Computed values

| formula | space group | case | theory | remark | result | measured |
|---|---|---|---|---|---|---|
| Pd4CoFe | P21/m | - | PET-OMat-S (machine-learned potential) | - | shear modulus (Hill average) 60.80 GPa; Young's modulus (Hill average) 153.1 GPa; Poisson's ratio (Hill average) 0.259; longitudinal speed of sound in a polycrystal 4.210 km/s; transverse speed of sound in a polycrystal 2.402 km/s; elastic Debye temperature 328.2 K | - |
| CrCuNi2 | F222 | - | MACE-MPA-0 (machine-learned potential) | - | shear modulus (Hill average) 83.71 GPa; Young's modulus (Hill average) 214.6 GPa; highest zone-centre vibration of the computed cell 270.2 cm⁻¹; Poisson's ratio (Hill average) 0.282; longitudinal speed of sound in a polycrystal 5.766 km/s; transverse speed of sound in a polycrystal 3.177 km/s | - |
| Al5N3As2 | C2 | - | PBEsol | - | shear modulus (Hill average) 66.29 GPa; Young's modulus (Hill average) 169.7 GPa; Poisson's ratio (Hill average) 0.280; Vickers hardness (empirical estimate) 10.01 GPa; longitudinal speed of sound in a polycrystal 7.558 km/s | - |
| PdCo4 | R-3m | - | MACE-MPA-0 (machine-learned potential) | - | shear modulus (Hill average) 92.85 GPa; Young's modulus (Hill average) 238.6 GPa; elastic constant C11 335.0 GPa; elastic constant C12 133.3 GPa; elastic constant C13 93.21 GPa; elastic constant C33 353.8 GPa | - |
| ZnPd2Ca2 | Immm | - | MACE-MPA-0 (machine-learned potential) | - | shear modulus (Hill average) 26.32 GPa; Young's modulus (Hill average) 68.39 GPa; Poisson's ratio (Hill average) 0.299; longitudinal speed of sound in a polycrystal 4.108 km/s; transverse speed of sound in a polycrystal 2.198 km/s; elastic Debye temperature 261.4 K | - |
| Pt | - | - | MEAM (force field) | - | shear modulus (Hill average) 66.23 GPa; Young's modulus (Hill average) 184.6 GPa; elastic constant C11 358.6 GPa; elastic constant C12 254.6 GPa; elastic constant C44 77.83 GPa; Poisson's ratio (Hill average) 0.394 | shear modulus 61 GPa (polycrystal, 291 K, pure, cast), Young's modulus 173 GPa (fcc, 293 K), C11 347 GPa (cubic, single crystal, 298 K), C12 250.7 GPa (single crystal, 300 K), C44 76.5 GPa (fcc), Poisson's ratio 0.39 (298 K, annealed) |
| PbCdSe2 | P4/mmm | - | PET-OMat-S (machine-learned potential) | - | shear modulus (Hill average) 25.11 GPa; Young's modulus (Hill average) 64.16 GPa; elastic constant C11 80.48 GPa; elastic constant C12 45.98 GPa; elastic constant C13 18.10 GPa; elastic constant C33 107.5 GPa | - |
| TaTiCr2N4 | Cm | - | PET-OMat-S (machine-learned potential) | - | shear modulus (Hill average) 122.6 GPa; Young's modulus (Hill average) 313.2 GPa; Poisson's ratio (Hill average) 0.277; longitudinal speed of sound in a polycrystal 6.845 km/s; transverse speed of sound in a polycrystal 3.802 km/s; elastic Debye temperature 595.0 K | - |
| CaPdSi2Ge | I4mm | - | SevenNet-0 (machine-learned potential) | - | shear modulus (Hill average) 7.91 GPa; Young's modulus (Hill average) 22.91 GPa; elastic constant C11 83.45 GPa; elastic constant C12 58.51 GPa; elastic constant C13 74.15 GPa; elastic constant C33 121.1 GPa | - |
| BeHgZn3Te5 | Imm2 | - | PET-OMAD-S (machine-learned potential) | - | shear modulus (Hill average) 21.85 GPa; Young's modulus (Hill average) 57.06 GPa; Poisson's ratio (Hill average) 0.306; longitudinal speed of sound in a polycrystal 3.552 km/s; transverse speed of sound in a polycrystal 1.878 km/s; elastic Debye temperature 205.9 K | - |
| W13Cu3 | Amm2 | - | EAM (force field) | - | shear modulus (Hill average) 129.2 GPa; Young's modulus (Hill average) 329.0 GPa; Poisson's ratio (Hill average) 0.274; longitudinal speed of sound in a polycrystal 4.894 km/s; transverse speed of sound in a polycrystal 2.732 km/s; elastic Debye temperature 363.4 K | - |
| CdHg3MgSe5 | C222 | - | MACE-MPA-0 (machine-learned potential) | - | shear modulus (Hill average) 13.46 GPa; Young's modulus (Hill average) 36.20 GPa; highest zone-centre vibration of the computed cell 256.2 cm⁻¹; energy relative to the Imm2 order 2.077 meV/atom; Poisson's ratio (Hill average) 0.345; longitudinal speed of sound in a polycrystal 3.018 km/s | - |
| MoSn2O6 | P42/mnm | - | PET-OMat-S (machine-learned potential) | - | shear modulus (Hill average) 70.92 GPa; Young's modulus (Hill average) 188.8 GPa; elastic constant C11 226.7 GPa; elastic constant C12 158.4 GPa; elastic constant C13 138.4 GPa; elastic constant C33 382.0 GPa | - |
| Sn2GeSi5 | Imm2 | - | PBEsol | - | shear modulus (Hill average) 43.07 GPa; Young's modulus (Hill average) 107.5 GPa; highest zone-centre vibration of the computed cell 435.6 cm⁻¹; energy relative to the Amm2 order 11.46 meV/atom; Poisson's ratio (Hill average) 0.247; Vickers hardness (empirical estimate) 6.504 GPa | - |
| Cd2GeO4 | I-42d | - | MACE-MPA-0 (machine-learned potential) | - | shear modulus (Hill average) 13.01 GPa; Young's modulus (Hill average) 36.94 GPa; elastic constant C11 97.19 GPa; elastic constant C12 70.91 GPa; elastic constant C13 63.11 GPa; elastic constant C33 97.76 GPa | - |
| SnAg2GeTe4 | Fmm2 | - | PET-OMat-S (machine-learned potential) | - | shear modulus (Hill average) 9.58 GPa; Young's modulus (Hill average) 25.73 GPa; Poisson's ratio (Hill average) 0.343; longitudinal speed of sound in a polycrystal 2.668 km/s; transverse speed of sound in a polycrystal 1.304 km/s; elastic Debye temperature 134.8 K | - |
| GaAl2InP3Sb | Imm2 | - | PET-OMat-S (machine-learned potential) | - | shear modulus (Hill average) 35.03 GPa; Young's modulus (Hill average) 88.49 GPa; highest zone-centre vibration of the computed cell 412.2 cm⁻¹; energy relative to the Pm order -0.848 meV/atom; Poisson's ratio (Hill average) 0.263; Vickers hardness (empirical estimate) 5.289 GPa | - |
| In6ScCa | P4/mmm | - | PET-OMat-S (machine-learned potential) | - | shear modulus (Hill average) 18.37 GPa; Young's modulus (Hill average) 48.32 GPa; elastic constant C11 64.45 GPa; elastic constant C12 34.67 GPa; elastic constant C13 32.91 GPa; elastic constant C33 62.03 GPa | - |
| RuFe2Cr | I-4m2 | - | PET-OMat-S (machine-learned potential) | - | shear modulus (Hill average) 77.60 GPa; Young's modulus (Hill average) 157.0 GPa; energy relative to the I4/mmm structure 5.89 meV/atom; Poisson's ratio (Hill average) 0.012; longitudinal speed of sound in a polycrystal 4.118 km/s; transverse speed of sound in a polycrystal 2.895 km/s | - |
| CrNa3F6 | P-31c | - | PBEsol | - | shear modulus (Hill average) 17.87 GPa; Young's modulus (Hill average) 46.56 GPa; elastic constant C11 65.09 GPa; elastic constant C12 31.38 GPa; elastic constant C13 23.98 GPa; elastic constant C33 65.55 GPa | - |
| CrNi2In | Pm-3m | - | MACE-MPA-0 (machine-learned potential) | - | shear modulus (Hill average) 44.97 GPa; Young's modulus (Hill average) 121.1 GPa; elastic constant C11 161.2 GPa; elastic constant C12 116.2 GPa; elastic constant C44 71.27 GPa; Poisson's ratio (Hill average) 0.346 | - |
| TaTiCrC3 | Imm2 | - | SevenNet-0 (machine-learned potential) | - | shear modulus (Hill average) 121.1 GPa; Young's modulus (Hill average) 315.8 GPa; Poisson's ratio (Hill average) 0.304; longitudinal speed of sound in a polycrystal 7.058 km/s; transverse speed of sound in a polycrystal 3.745 km/s; elastic Debye temperature 575.3 K | - |
| In3Pu | Pm-3m | - | MACE-MPA-0 (machine-learned potential) | not the ground state | shear modulus (Hill average) 34.98 GPa; Young's modulus (Hill average) 85.46 GPa; elastic constant C11 87.70 GPa; elastic constant C12 32.86 GPa; elastic constant C44 41.17 GPa; Poisson's ratio (Hill average) 0.222 | - |
| NiCuDyGe2 | I-4m2 | - | MACE-MPA-0 (machine-learned potential) | - | shear modulus (Hill average) 48.98 GPa; Young's modulus (Hill average) 128.3 GPa; elastic constant C11 176.3 GPa; elastic constant C12 62.07 GPa; elastic constant C13 91.73 GPa; elastic constant C33 169.3 GPa | - |
| GaPd6Te | P4/mmm | - | PET-OMat-S (machine-learned potential) | - | shear modulus (Hill average) 27.56 GPa; Young's modulus (Hill average) 77.20 GPa; elastic constant C11 156.0 GPa; elastic constant C12 120.5 GPa; elastic constant C13 113.2 GPa; elastic constant C33 157.8 GPa | - |
| Zn6FeIr | Pmm2 | - | MACE-MPA-0 (machine-learned potential) | not the ground state | shear modulus (Hill average) 37.12 GPa; Young's modulus (Hill average) 100.4 GPa; Poisson's ratio (Hill average) 0.353; longitudinal speed of sound in a polycrystal 4.121 km/s; transverse speed of sound in a polycrystal 1.964 km/s; elastic Debye temperature 274.1 K | - |
| BiCaBaBr | R-3m | using the BaCaSbBr cell parameters | SevenNet-0 (machine-learned potential) | - | shear modulus (Hill average) 8.07 GPa; Young's modulus (Hill average) 22.34 GPa; elastic constant C11 37.44 GPa; elastic constant C12 27.81 GPa; elastic constant C13 28.97 GPa; elastic constant C33 46.06 GPa | - |
| Sn3Co2 | P-3m1 | - | SevenNet-0 (machine-learned potential) | - | shear modulus (Hill average) 22.36 GPa; Young's modulus (Hill average) 62.90 GPa; elastic constant C11 141.2 GPa; elastic constant C12 99.64 GPa; elastic constant C13 96.93 GPa; elastic constant C33 141.4 GPa | - |
| KHSe | P21/m | on the lattice of RbHSe | PET-MAD-S 1.6 (machine-learned potential) | - | shear modulus (Hill average) 5.40 GPa; Young's modulus (Hill average) 13.02 GPa; Poisson's ratio (Hill average) 0.206; longitudinal speed of sound in a polycrystal 2.538 km/s; transverse speed of sound in a polycrystal 1.544 km/s; elastic Debye temperature 165.1 K | - |
| Ac2S2Te | P-3m1 | - | PET-OMat-S (machine-learned potential) | - | shear modulus (Hill average) 19.71 GPa; Young's modulus (Hill average) 52.17 GPa; elastic constant C11 75.76 GPa; elastic constant C12 43.07 GPa; elastic constant C13 37.65 GPa; elastic constant C33 60.49 GPa | - |
| AlGeS3 | P-31m | on the lattice of InGeS3 | rev-vdW-DF2 | doubtful: a control may not isolate what it is meant to, or may not be quite as described | shear modulus (Hill average) 14.78 GPa; Young's modulus (Hill average) 35.33 GPa; elastic constant C11 100.4 GPa; elastic constant C12 24.61 GPa; elastic constant C13 -0.49 GPa; elastic constant C33 11.72 GPa | - |
| Zn2Cd2MgO5 | C222 | - | MACE-MPA-0 (machine-learned potential) | - | shear modulus (Hill average) 29.59 GPa; Young's modulus (Hill average) 81.26 GPa; highest zone-centre vibration of the computed cell 537.6 cm⁻¹; energy relative to the I-4m2 order -4.129 meV/atom; Poisson's ratio (Hill average) 0.373; longitudinal speed of sound in a polycrystal 5.188 km/s | - |